Calculated properties

Within DFT-r2SCAN, polar orthorhombic (Pca21) ZrO2 ((111) film at +3% biaxial strain, single domain, axis 1 the long one and 3 along the polarization as counted from fluorite) (remark: not checked against measurements) is found to have a piezoelectric constant d33,f of a clamped film (along its normal) of 1.52 pm/V.
polar orthorhombic (Pca21) HfO<sub>2</sub> with Ca on 3.12% of the cation sites and compensating vacancies on 1.56% of the O sites (Hf<sub>31</sub>CaO<sub>63</sub> SQS (one configuration), (001) film, in-plane strain -3% biaxial, single domain, long axis labelled 1, polarization axis labelled 3 with its sense taken from the fluorite parent) was studied in DFT-r2SCAN (remark: not checked against measurements; functionals disagree widely), where its piezoelectric constant d33,f of a clamped film (along its normal) equals -0.62 pm/V.
wurtzite ZnO with Ca on 25% of the cation sites ((0001) film at +1% biaxial strain, one quasi-random Zn36Ca12O48 cell, single domain) was studied in DFT-r2SCAN (remark: the same calculation in r2SCAN+rVV10 missed its lab check), where its piezoelectric constant d33,f of a clamped film (along its normal) equals 14.13 pm/V.
wurtzite AlN co-doped with Mg (16.7% of cation sites) and Ta (8.33% of cation sites) ((0001) film, equibiaxial strain +2%, one SQS realization (Al<sub>36</sub>Mg<sub>8</sub>Ta<sub>4</sub>N<sub>48</sub>), single polarization domain) was studied in r2SCAN+rVV10 (remark: this method missed its lab check), where its piezoelectric constant d33,f of a clamped film (along its normal) equals 10.55 pm/V.
Pca2_1 Hf<sub>0.5</sub>Zr<sub>0.5</sub>O<sub>2</sub>:(Al,Gd) with 6.25% Al and 6.25% Gd on the cation sublattice and 3.12% charge-compensating V_O on the O sublattice (0 GPa, Hf<sub>14</sub>Zr<sub>14</sub>Al<sub>2</sub>Gd<sub>2</sub>O<sub>62</sub> quasirandom supercell, single configuration, single domain, 1-axis on the long axis, 3-axis on the polarization vector as defined from cubic fluorite) was studied in DFT-PBEsol (remark: not checked against measurements; functionals disagree widely), where its piezoelectric constant d33,f of a clamped film (along c) equals -6.32 pm/V.
Within DFT-r2SCAN, wurtzite AlN with Hf on 6.25% of the cation sites and compensating vacancies on 2.08% of the cation sites ((0001) film at -1% biaxial strain, one quasi-random Al44Hf3N48 cell, single domain) (remark: the same calculation in r2SCAN+rVV10 missed its lab check) is found to have a piezoelectric constant d33,f of a clamped film (along its normal) of 4.01 pm/V.
wurtzite AlN with Zn on 8.33% of the cation sites and Si on 8.33% of the cation sites ((0001) film at -1% biaxial strain, one quasi-random Al40Zn4Si4N48 cell, single domain) was studied in r2SCAN+rVV10 (remark: this method missed its lab check), where its piezoelectric constant d33,f of a clamped film (along its normal) equals 2.99 pm/V.
Hf<sub>0.5</sub>Zr<sub>0.5</sub>O<sub>2</sub>, polar orthorhombic phase (Pca21) (Hf<sub>16</sub>Zr<sub>16</sub>O<sub>64</sub> SQS (one configuration), (011) film, in-plane strain 0% biaxial, single domain, long axis labelled 1, polarization axis labelled 3 with its sense taken from the fluorite parent) was studied in DFT-PBEsol (remark: not checked against measurements), where its piezoelectric constant d33,f of a clamped film (along its normal) equals -1.71 pm/V.
Within r2SCAN+rVV10, polar orthorhombic (Pca21) Hf<sub>0.5</sub>Zr<sub>0.5</sub>O<sub>2</sub> with Sc on 6.25% of the cation sites and compensating vacancies on 1.56% of the O sites (Hf<sub>15</sub>Zr<sub>15</sub>Sc<sub>2</sub>O<sub>63</sub> SQS (one configuration), (001) film, in-plane strain +2% biaxial, single domain, long axis labelled 1, polarization axis labelled 3 with its sense taken from the fluorite parent) (remark: not checked against measurements) is found to have a piezoelectric constant d33,f of a clamped film (along its normal) of -5.42 pm/V.
Within r2SCAN+rVV10, Pca2_1 ZrO<sub>2</sub>:(Al,Ti) with 12.5% Al and 6.25% Ti on the cation sublattice and 3.12% charge-compensating V_O on the O sublattice (0 GPa, Zr<sub>26</sub>Al<sub>4</sub>Ti<sub>2</sub>O<sub>62</sub> quasirandom supercell, single configuration, single domain, 1-axis on the long axis, 3-axis on the polarization vector as defined from cubic fluorite) (remark: not checked against measurements) is found to have a piezoelectric constant d33,f of a clamped film (along c) of -5.91 pm/V.
polar orthorhombic (Pca21) ZrO<sub>2</sub> with Sc on 6.25% of the cation sites and compensating vacancies on 1.56% of the O sites (Zr<sub>30</sub>Sc<sub>2</sub>O<sub>63</sub> SQS (one configuration), (001) film, in-plane strain +2% biaxial, single domain, long axis labelled 1, polarization axis labelled 3 with its sense taken from the fluorite parent) was studied in r2SCAN+rVV10 (remark: not checked against measurements), where its piezoelectric constant d33,f of a clamped film (along its normal) equals -5.94 pm/V.
wurtzite AlN co-doped with Zn (16.7% of cation sites) and Ti (16.7% of cation sites) ((0001) film, equibiaxial strain -2%, one SQS realization (Al<sub>32</sub>Zn<sub>8</sub>Ti<sub>8</sub>N<sub>48</sub>), single polarization domain) was studied in DFT-r2SCAN (remark: the same calculation in r2SCAN+rVV10 missed its lab check), where its piezoelectric constant d33,f of a clamped film (along its normal) equals 2.93 pm/V.
Within DFT-PBEsol, wurtzite GaN doped with 8.33% Y on the cation sites ((0001) film, equibiaxial strain -1%, one SQS realization (Ga<sub>44</sub>Y<sub>4</sub>N<sub>48</sub>), single polarization domain) (remark: the same calculation in r2SCAN+rVV10 missed its lab check) is found to have a piezoelectric constant d33,f of a clamped film (along its normal) of 2.79 pm/V.
HfO<sub>2</sub>, polar orthorhombic phase (Pca21) ((001) film with ε<sub>xx</sub> = ε<sub>yy</sub> = +2% in the film plane, monodomain, index 1 for the long axis, index 3 for the polarization direction relative to fluorite) was studied in DFT-PBEsol (remark: not checked against measurements), where its piezoelectric constant d33,f of a clamped film (along its normal) equals -5.57 pm/V.
wurtzite AlN doped with 8.33% B on the cation sites ((0001) film, equibiaxial strain +1%, one SQS realization (Al<sub>44</sub>B<sub>4</sub>N<sub>48</sub>), single polarization domain) was studied in DFT (LDA) (remark: the same calculation in r2SCAN+rVV10 missed its lab check), where its piezoelectric constant d33,f of a clamped film (along its normal) equals 5.11 pm/V.
polar orthorhombic (Pca21) HfO2 with Y on 6.25% of the cation sites and compensating vacancies on 1.56% of the O sites ((111) film at +3% biaxial strain, one quasi-random Hf30Y2O63 cell, single domain, axis 1 the long one and 3 along the polarization as counted from fluorite) was studied in DFT-r2SCAN (remark: not checked against measurements; functionals disagree widely), where its piezoelectric constant d33,f of a clamped film (along its normal) equals 0.65 pm/V.
Within r2SCAN+rVV10, wurtzite AlN co-doped with Ca (16.7% of cation sites) and Ti (16.7% of cation sites) ((0001) film, equibiaxial strain +2%, one SQS realization (Al<sub>32</sub>Ca<sub>8</sub>Ti<sub>8</sub>N<sub>48</sub>), single polarization domain) (remark: this method missed its lab check) is found to have a piezoelectric constant d33,f of a clamped film (along its normal) of 9.43 pm/V.
Within r2SCAN+rVV10, polar orthorhombic (Pca21) Hf<sub>0.5</sub>Zr<sub>0.5</sub>O<sub>2</sub> with Sb on 12.5% of the cation sites and compensating vacancies on 3.12% of the O sites (0 GPa, Hf<sub>14</sub>Zr<sub>14</sub>Sb<sub>4</sub>O<sub>62</sub> quasirandom supercell, single configuration, single domain, 1-axis on the long axis, 3-axis on the polarization vector as defined from cubic fluorite) (remark: not checked against measurements; functionals disagree widely) is found to have a piezoelectric constant d33,f of a clamped film (along c) of -7.41 pm/V.
Hf<sub>0.5</sub>Zr<sub>0.5</sub>O<sub>2</sub>:Ti (Pca2₁, Ti on 6.25% of cation sites) (Hf<sub>15</sub>Zr<sub>15</sub>Ti<sub>2</sub>O<sub>64</sub> SQS (one configuration), (111) film, in-plane strain +2% biaxial, single domain, long axis labelled 1, polarization axis labelled 3 with its sense taken from the fluorite parent) was studied in DFT-r2SCAN (remark: not checked against measurements), where its piezoelectric constant d33,f of a clamped film (along its normal) equals -2.00 pm/V.
wurtzite AlN doped with 4.17% B on the cation sites ((0001) film, equibiaxial strain +2%, one SQS realization (Al<sub>46</sub>B<sub>2</sub>N<sub>48</sub>), single polarization domain) was studied in DFT (LDA) (remark: the same calculation in r2SCAN+rVV10 missed its lab check), where its piezoelectric constant d33,f of a clamped film (along its normal) equals 6.52 pm/V.
wurtzite GaN doped with 16.7% Gd on the cation sites ((0001) film, equibiaxial strain +1%, one SQS realization (Ga<sub>40</sub>Gd<sub>8</sub>N<sub>48</sub>), single polarization domain) was studied in DFT (LDA) (remark: the same calculation in r2SCAN+rVV10 missed its lab check), where its piezoelectric constant d33,f of a clamped film (along its normal) equals 5.45 pm/V.
Within DFT-r2SCAN, wurtzite AlN with Zn on 8.33% of the cation sites and Hf on 8.33% of the cation sites ((0001) film at +1% biaxial strain, one quasi-random Al40Zn4Hf4N48 cell, single domain) (remark: the same calculation in r2SCAN+rVV10 missed its lab check) is found to have a piezoelectric constant d33,f of a clamped film (along its normal) of 6.43 pm/V.
Within DFT (LDA), wurtzite GaN co-doped with Ca (8.33% of cation sites) and Hf (8.33% of cation sites) ((0001) film, equibiaxial strain +2%, one SQS realization (Ga<sub>40</sub>Ca<sub>4</sub>Hf<sub>4</sub>N<sub>48</sub>), single polarization domain) (remark: the same calculation in r2SCAN+rVV10 missed its lab check) is found to have a piezoelectric constant d33,f of a clamped film (along its normal) of 5.94 pm/V.
Within DFT-PBEsol, wurtzite GaN doped with 4.17% B on the cation sites ((0001) film, equibiaxial strain -1%, one SQS realization (Ga<sub>46</sub>B<sub>2</sub>N<sub>48</sub>), single polarization domain) (remark: the same calculation in r2SCAN+rVV10 missed its lab check) is found to have a piezoelectric constant d33,f of a clamped film (along its normal) of 1.45 pm/V.